Computed values

| Compound | Symmetry | System | Method | Remark | Result |
|---|---|---|---|---|---|
| monoclinic ZrO2 | P21/c | Ca on Zr's site next to interstitial H, in its lowest form at each charge | DD-r²SCAN | not checked against measurements | lowest principal value of the elastic dipole (positive if it expands the crystal) (charge -1, Fermi level at the valence band top) 6.0 eV; middle principal value of the elastic dipole (positive if it expands the crystal) (charge -1, Fermi level at the valence band top) 7.7 eV; highest principal value of the elastic dipole (positive if it expands the crystal) (charge -1, Fermi level at the valence band top) 16.5 eV |
| ordinary Si-Si bond with 2 additional fluorine atoms close to the interface between SiO₂ and Si₀.₇₅Ge₀.₂₅(001) coherently strained to Si | - | at a depth of 1.6 Å in the Si₀.₇₅Ge₀.₂₅ from interface 1 | HSE06 | one site in one model; its depth differs with its charge; not checked against measurements | passivation reaction energy (negative if exothermic) exchanging atoms with F2 molecules (Fermi level at mid-gap of Si0.75Ge0.25) -7.65 eV; passivation reaction energy (negative if exothermic) from 2 HF, releasing H2 (Fermi level at mid-gap of Si0.75Ge0.25) -1.84 eV |
| formation of Ti(SiClF₂)(CH₃)Cl₂ from Ti(CH₃)Cl₃ and SiF₂ via gas-phase insertion | - | - | transition-state theory with Eckart tunneling on PW6B95-D3(BJ)//ωB97X-D3(BJ) | the same calculation in ωB97M-V missed its lab check on rates; overstated, as the saddle lies below the reactants; may be far slower at low pressure | log10 of the rate constant in cm³ molecule⁻¹ s⁻¹ (100 °C, high-pressure limit) -14.0; log10 of the rate constant in cm³ molecule⁻¹ s⁻¹ (200 °C, high-pressure limit) -14.2; log10 of the rate constant in cm³ molecule⁻¹ s⁻¹ (300 °C, high-pressure limit) -14.2; log10 of the rate constant in cm³ molecule⁻¹ s⁻¹ (400 °C, high-pressure limit) -14.3 |
| bare β-Si₃N₄ (0001) surface | - | As atom (in AsH; bonded to H, and to N and Si of the surface) of reacted AsH3 (split into AsH (on N and Si), H (on Si) and H (on N)), surface concentration Γ = 0.67 nm⁻² | HSE06 ΔSCF on r²SCAN+rVV10 geometries | not checked against measurements; the surface is metastable, as it has a lower form; other products may be lower | core-level As 3d5/2 binding-energy shift (relative to As bonded to 3 H in gaseous AsH3) -1.16 eV |
| wurtzite GaN | - | defect pair of a Zn atom occupying a Ga lattice site and a Sc atom occupying a Ga lattice site (ZnGa–ScGa), charge 0, spin 1/2, about Cs symmetry, nucleus: Zn with 4 N at 1.97 to 2.22 Å, part of the defect, 2.22 Å from the atom with the most spin | HSE06 | - | quadrupole coupling eQVzz/h of ⁶⁷Zn 47.9 MHz; field-gradient asymmetry η 0.04; net spin on the atom (in its Voronoi cell) 0.037 electrons; net s spin on the atom (in its PAW sphere) -0.012 electrons; net p spin on the atom (in its PAW sphere) 0.013 electrons; net d spin on the atom (in its PAW sphere) 0.039 electrons |
| HfSiO4 | I41/amd | Mn on Hf's site, charge -1, spin 2, about C2v symmetry, nucleus: Si with 4 O at 1.63 to 1.64 Å, 3.62 Å from the atom with the most spin, mean of 2 alike | PBEsol on HSE06 geometries | - | net spin on the atom (in its Voronoi cell) 0.005 electrons |
| a-Al₂O₃ with 7.2 OH/nm² | - | reaction O-H* + TiCl4 → O-TiCl3* + HCl (first ligand exchange), 1.11 nm² surface cell | transition-state theory on r²SCAN+rVV10 | this method missed its lab check on barriers; a lower path may exist; one patch of a glass that a learned potential made; other bonds change too | log10 of the rate constant of crossing the barrier in s⁻¹ (from the adsorbed state, 100 °C) 5.6; log10 of the rate constant of crossing the barrier in s⁻¹ (from the adsorbed state, 200 °C) 7.2; log10 of the rate constant of crossing the barrier in s⁻¹ (from the adsorbed state, 300 °C) 8.3; log10 of the rate constant of crossing the barrier in s⁻¹ (from the adsorbed state, 400 °C) 9.0 |
| an O vacancy with added S near the interface of amorphous HfO2 on amorphous InGa3Zn2O8 | - | 0.7 Å into the amorphous InGa3Zn2O8 from interface 1 | HISS | one site in one model; one charge is only metastable; the glass itself may hold the carrier; includes a wider rearrangement of the stack; an unsure charge correction; the same calculation in HSE06 missed its lab check | transition level above valence band of amorphous InGa3Zn2O8 (+6/+5) 4.36 eV |
| the reaction Ru(Me-amd)2(CO)2* → Ru(Me-amd)(CO)2* + Me-amd* on Ru(0001) precovered with 3.8 NH per nm² | - | 1.59 nm² cell, Me-amd: N,N'-dimethylacetamidinate | RPBE//rev-vdW-DF2 | the barrier may be far too high, as the path may not begin at the reactant's lowest pose; DFT didn't follow the whole path | energy of the transition state relative to the gas-phase reactant 0.64 eV |
| monoclinic HfO₂(-111) after fluorination to a coverage of 18.3 F/nm² | - | recoil ejection of HfF from the surface, HfF (bridging ligands included) kicked normal to and out of the surface, 4 Hf-O, 3 Hf-F and 1 F-Hf bonds to the surface, Hf lying 2.72 Å below the top atom, 1.31 nm² lateral cell, 0 K | HSE06 on r²SCAN geometries | not checked against measurements | frozen-atom removal energy (to take neutral HfF far away with every atom frozen) 19.48 eV |
| thermal ALD of NiAl on Al-terminated NiAl(100) from Ni(dmap)2, then Al(CH3)2Cl, then H2 | - | doses: 10 Pa for 2 s then 100 Pa for 10 s then 100 Pa for 10 s, with 5 s purges, dmap: 1-dimethylamino-2-propoxide | a mean-field microkinetic model on RPBE//rev-vdW-DF2 (worse than guessing on published processes) | this model missed its lab check; growth from the precursor alone may be false; the precursor already loosens a ligand as it lands; the model has no sink for the precursor's carbon, so any that stays limits growth; saturation is unsure, as dense layers rebuild the surface; no growth of NiAl; that may be false, as this functional puts deposition too far uphill | net Al growth per cycle (100 °C) 0.00 atoms/nm²; net Ni growth per cycle (100 °C) 0.088 atoms/nm² |
| α-cristobalite SiO₂(101) at 4.9 NH₂/nm² | - | etch step (*O)Si(OH)3 + H2O(g) → *OH + Si(OH)4(g) (H2O breaking the last Si-O back bond; once the site has reacted with 2 H2O), 1.63 nm² surface cell | HSE06-D3(BJ)//r²SCAN+rVV10 with a CCSD(T) cluster correction | r2SCAN+rVV10 missed its lab check on barriers; a lower path may exist; the surface is metastable, as it has a lower form | activation barrier (from the adsorbed state) 1.86 eV; transition-state energy (relative to the separated reactants) 1.25 eV; reverse barrier (from the adsorbed products) 1.81 eV |
| TiCl adsorbed on Al-terminated Al3Ti(110) precovered with 5.7 Al(CH3) per nm² | - | 1.4 nm² cell | rev-vdW-DF2 | the layer has a lower arrangement that the search missed; the search may have missed a lower arrangement of the layer | shortest bond from adsorbate Ti to surface Al 2.71 Å; shortest bond from adsorbate Ti to surface Ti 2.73 Å; shortest bond from adsorbate Cl to surface Al 2.43 Å; Ti-Cl bond length within the adsorbate 2.42 Å |
| Hf₀.₅Zr₀.₅O₂ in the polar orthorhombic Pca2_1 phase | - | film orientation (101), +1% biaxial strain, single quasi-random Hf₁₆Zr₁₆O₆₄ supercell, lowest unconstrained path located for switching 32 formula units | LDA | not checked against measurements; its saddle is one of uniform reversal | switching barrier 49.6 meV per formula unit |
| ZnTe | F-43m | Sb on Zn's site, in its lowest form at each charge | DD-r²SCAN | not checked against measurements | relaxation volume (charge +1, Fermi level at the valence band top) 29.1 Å³; relaxation volume (charge +1, Fermi level at the conduction band bottom) 46.0 Å³; slope of the formation energy with tensile biaxial strain in the (001) plane (charge +1, Fermi level at the valence band top) -84 meV/%; slope of the formation energy with tensile strain under uniaxial stress along [110] (charge +1, Fermi level at the valence band top) -42 meV/% |
| bare β-Ga₂O₃ (010) surface | - | Cl atom (bonded to 2 Ga of the surface) of reacted BCl3 (split into BCl2 (on Ga and O) and Cl (on Ga)), surface concentration Γ = 0.73 nm⁻² | r²SCAN on r²SCAN+rVV10 geometries | the surface is metastable, as it has a lower form; other products may be lower | Bader charge of Cl (ground state) -0.54 e; Bader charge of Cl (with the core hole, counting its charge) 0.10 e; adsorbate's gain of Bader electrons with the core hole (which overstates the charge transfer) 0.34 |
| PbF₂(111) in the β phase | - | reaction Pb(HCOO)2* → Pb vacancy + Pb(HCOO)2(g) at a top Pb atom (originally bonded to 7 F), 1.35 nm² surface cell | r²SCAN+rVV10 | not checked against measurements; may include a rearrangement of the surface; the vacancy's form may be peculiar to r2SCAN+rVV10 | desorption energy of the etch product 2.62 eV |
| thermal ALD of MoSi2 on Si-terminated hexagonal MoSi2(10-11) from Mo((CH3)3CN)2(N(CH3)2)2, then SiH4 | - | doses: 10 Pa for 2 s then 100 Pa for 10 s, with 5 s purges | a mean-field microkinetic model on optB88-vdW//rev-vdW-DF2 (worse than guessing on published processes) | this model missed its lab check; growth from the precursor alone may be false; the model has no sink for the precursor's carbon, so any that stays limits growth; saturation is unsure, as dense layers rebuild the surface; no growth of MoSi2, with solid Si3N4 favoured; that may be false, as this functional puts deposition too far uphill; not yet steady; a gap in growth may be false, as a full layer can jam in the model | net Mo growth per cycle (300 °C) 0.0081 atoms/nm²; net Si growth per cycle (300 °C) 0.016 atoms/nm² |
| the reactant complex of the gas-phase abstraction TaH3Cp2 + CH3 → TaH2Cp2 + CH4 | - | doublet | PW6B95-D3(BJ)//ωB97X-D3(BJ) | not checked against measurements; strong spin-orbit coupling is left out | enthalpy at 298 K relative to the separated reactants -7.5 kJ/mol |
| NiSi | Pnma, #62 | free-standing 1.11 nm thick (001) film, 16-atomic-layer slab, both surfaces Si-terminated, unrelaxed spacing of 0.59 Å to the subsurface Ni layer, ordered O adlayer (5.9 atoms/nm²) on the top surface, T = 300 K, transport along [010] | RPBE on rescaled r²SCAN geometries | not checked against measurements | ballistic conductance per width (Fermi level shifted by -0.2 eV) 6.19 G₀/nm; ballistic conductance per width (Fermi level shifted by -0.1 eV) 5.65 G₀/nm; ballistic conductance per width (Fermi level shifted by +0.1 eV) 6.06 G₀/nm; ballistic conductance per width (Fermi level shifted by +0.2 eV) 5.89 G₀/nm |
| amorphous In-Ga oxide (In:Ga = 1:1) | - | O atom (of those within 4 Å) whose 1s level changes most at an O vacancy (charge +2) | r²SCAN with half a core hole | such values missed their lab check; a learned potential made the glass; some sites aren't minima in HSE06; some sites include a lasting rearrangement of the glass | onset of the O K-edge absorption (where the cross-section reaches 0.25 Mb, with 1 eV broadening, calibrated to ZnO's measured peak, mean over 38 sites) 531.76 eV; onset of the O K-edge absorption (where the cross-section reaches 0.25 Mb, with 1 eV broadening, calibrated to ZnO's measured peak, lowest of 38 sites) 530.61 eV; onset of the O K-edge absorption (where the cross-section reaches 0.25 Mb, with 1 eV broadening, calibrated to ZnO's measured peak, highest of 38 sites) 532.97 eV; scatter (1σ) of the onset of the O K-edge absorption (over 38 sites) 0.56 eV; onset of the O K-edge absorption (where the cross-section reaches 0.25 Mb, with 1 eV broadening, calibrated to ZnO's measured peak, mean over the 10 sites where it's bonded to 2 In and 1 Ga) 531.43 eV; onset of the O K-edge absorption (where the cross-section reaches 0.25 Mb, with 1 eV broadening, calibrated to ZnO's measured peak, mean over the 3 sites where it's bonded to 2 In and 2 Ga) 532.50 eV |
| H₂O₂* on CO-precovered Rh(111), 9.9 CO nm⁻² | - | surface cell area 1.01 nm² | rev-vdW-DF2 | - | net Bader charge on the adsorbate 0.11 e; work function change on adsorption -0.42 eV; highest harmonic wavenumber of the adsorbate 3381 cm-1 |
| parallel bilayer of GaSe-type AlS in AbbA AbbA stacking | - | stacking written from the bottom layer up, anion sites capitalized | HSE06-D3(BJ) on r²SCAN+rVV10 geometries | not checked against measurements; sensitive to the layer spacing, which this method didn't relax | energy relative to AbbA BccB stacking 78.29 meV per unit cell |
| bromellite (BeO) | - | defect pair of a Be vacancy defect and a B atom occupying a Be lattice site (VBe–BBe), charge-state-specific ground-state geometry | r2SCAN | not checked against measurements | lowest principal value of the elastic dipole (positive if it expands the crystal) (charge 0) -4.1 eV; middle principal value of the elastic dipole (positive if it expands the crystal) (charge 0) 0.5 eV; highest principal value of the elastic dipole (positive if it expands the crystal) (charge 0) 1.0 eV |
| slab model of the orthorhombic Pca21 Hf₀.₅Zr₀.₅O₂ (001) surface (free-standing, 6 cation layers) | - | P ∥ c, Hf/Zr layer-ordered, 1×2 supercell, passivated by 2 OH⁻ on the +P face and 2 H⁺ on the −P face, 2 Sm_Hf + 1 V_O per 53 Å², dopants in the top cation layer of the +P face | PBEsol on r²SCAN+rVV10 geometries | the same calculation in r2SCAN+rVV10 missed its lab check; includes a lasting rearrangement of the host; the doped film is only metastable with the dopants in the middle; includes a rearrangement of a face with the dopants in the middle | segregation energy from the film's middle (negative if favorable) -0.350 eV per Sm |
| a layer of atomic N on the stepped Mo(321) surface | - | 10.8 N atoms/nm² | RPBE on rescaled rev-vdW-DF2 geometries | the same calculation in rev-vdW-DF2 missed its lab check on pure metals | mean adsorption energy per N atom (N taken from gaseous NH3 minus 3/2 H2, negative if exothermic) -0.33 eV |
| tetragonal TiSrO₃ | - | defect pair of a Mg atom occupying a Ti lattice site and an Al atom occupying a Ti lattice site (MgTi–AlTi), in the q = -1 charge state | r2SCAN | - | Bader charge of Sr (mean over 3 atoms 4.8 Å from the defect's centre) 1.62 e |
| ZrSiO4 | I41/amd | Al on Si's site next to F on O's site, in its lowest form at each charge | HSE06 | the supercell may bias an open shell's anisotropy; not checked against measurements | change in formation energy at a hydrostatic volume change of -1.5% (charge -1, Fermi level at the valence band top) 198 meV; change in formation energy at a hydrostatic volume change of +1.5% (charge -1, Fermi level at the valence band top) -199 meV; change in formation energy at -2% biaxial strain in the (001) plane (charge -1, Fermi level at the valence band top) 268 meV; change in formation energy at +2% biaxial strain in the (001) plane (charge -1, Fermi level at the valence band top) -245 meV; change in formation energy at -1% strain under uniaxial stress along [100] in the most favourable orientation (charge -1, Fermi level at the valence band top) 43 meV; change in formation energy at +1% strain under uniaxial stress along [100] in the most favourable orientation (charge -1, Fermi level at the valence band top) -78 meV |
| Al₃Pd₂ | P-3m1, #164 | D5₁₃, tension along [2-1-10] with the transverse and shear stresses relaxed to zero | r2SCAN | - | strain energy (at 1% tensile strain) 0.9 meV/atom; strain energy (at 2.5% tensile strain) 5.7 meV/atom; strain energy (at 5% tensile strain) 22.1 meV/atom; strain energy (at 7.5% tensile strain) 47.6 meV/atom; strain energy (at 10% tensile strain) 81.2 meV/atom; strain energy (at 12.5% tensile strain) 121.1 meV/atom |
| cubic diamond (C) | - | defect pair of H at an interstitial site and a substitutional As atom (Hᵢ–As_{C}), total spin moment of 1 μB in the +1 charge state and 0 μB in the 0 charge state, with a metastable structure in the +1 charge state | HSE06 | the pair isn't bound at some charges | mass-weighted displacement ΔQ between the charge states (+1/0) 0.98 amu^½ Å; largest displacement of an atom between the charge states (+1/0) 0.10 Å |
| amorphous indium gallium zinc oxide with an atomic ratio of In:Ga:Zn = 1:1:4 | - | Zn atom (bonded to 5 O; to 4 O without the defect; 3.72 Å from the defect) at interstitial H (charge +1; as a hydroxyl; nearest metals Zn at 2.4 Å, Ga at 2.4 Å, Zn at 2.6 Å, In at 2.7 Å and Ga at 2.8 Å) | r2SCAN | such values missed their lab check; a learned potential made the glass; includes a lasting rearrangement of the glass | quadrupole coupling C_Q of ⁶⁷Zn 7.6 MHz; field-gradient asymmetry η 0.52 |
| atomic H adsorbed on Ir(211) precovered with 3.7 Si per nm² | - | 1.09 nm² cell | rev-vdW-DF2 | - | shortest bond from adsorbate H to surface Ir 1.78 Å |